amorphous HfO2 surface with 6.7 F atoms per nm², reaction Ru(tmm)(CO)3 → Ru(tmm)(CO)2* + CO (Ru(tmm)(CO)3 = tricarbonyl(trimethylenemethane)ruthenium), 1.19 nm² supercell, gas pressure 10 Pa / transition-state theory on rev-vdW-DF2//r2SCAN+rVV10 (remark: this method missed its lab check on sticking probabilities; one patch of a glass that a learned potential made; the slab has a lower form) / activation energy for reaction out of the adsorbed state from the Arrhenius equation at 250 °C: 1.69 eV / log10 of the forward rate constant from the adsorbed state (s⁻¹) at 250 °C: -3.5 / log10 of the backward rate constant (s⁻¹) at 250 °C: 12.3 / log10 γ (γ = reaction probability per collision) at 250 °C: -14.5
clean TiN(100), reaction [C4H9S]* + Mo(CO)6 → [C4H9S]Mo(CO)5* + CO at a full inhibitor layer of butanethiol (bound by BuSH → C4H9S* + ½ H2; 5.6 per nm²), 1.78 nm² supercell, gas pressure 10 Pa / transition-state theory on r2SCAN+rVV10 (remark: not checked against measurements; from a constrained structure, not a true saddle; the reference layer relaxed to a lower form; with estimated vibrations) / log10 γ (γ = reaction probability per collision) at 250 °C: -51.8
α-cristobalite SiO2(101) with 4.9 Si-H per nm², (cyclopentadienyl)tris(dimethylamido)hafnium adsorbed, 1.63 nm² cell / ωB97M-V//r2SCAN+rVV10 (remark: not checked against measurements) / non-dissociative adsorption energy (negative if bound): -0.75 eV
bare Cu(111), reaction C8H18O3P* → C8H17* + HO3P* at a full inhibitor layer of octylphosphonic acid (bound by OctPO3H2 → PC8H18O3* + ½ H2; 5.4 per nm²), 1.48 nm² cell / rev-vdW-DF2//r2SCAN+rVV10 (remark: r2SCAN+rVV10 missed its lab check on layers' densities and losses; a higher saddle may lie on the way; a surface atom is also pulled from its site; an unconfirmed saddle; other bonds change too) / activation energy (E_act): 2.57 eV
clean W(110) surface, H2 adsorbed on a full inhibitor layer of ethanethiol (bound by EtSH → C2H5S* + ½ H2; 6.1 per nm²), A = 1.48 nm² per cell / r2SCAN+rVV10 / minimum H(molecule)–C(surface) distance: 3.23 Å / q_Bader of the adsorbed molecule: 0.00 e